Simulation summary

At the DFT (PBEsol) level, Pt4GeSi3 (R3) (with the lattice vectors of Co4GeSi3) (remark: without LO-TO splitting) shows a highest zone-center phonon frequency of 498 cm-1.
At the MACE-MPA-0 (machine-learned potential) level, Mg4VN4 (P-43m) (remark: without LO-TO splitting) shows a highest zone-center phonon frequency of 578 cm-1.